We ran PET-MAD-S 1.6 (machine-learned potential) on monoclinic ordered Sn1.5Ge1.5N4 [Pm] (under biaxial strain of +1% in the (001) plane) and found that its V/N is 14.6 Å3/atom. We ran PET-OMat-S (machine-learned potential) on La2YTaO7 [Cmmm] (at 10 GPa) and found that its V/N is 14.0 Å3/atom.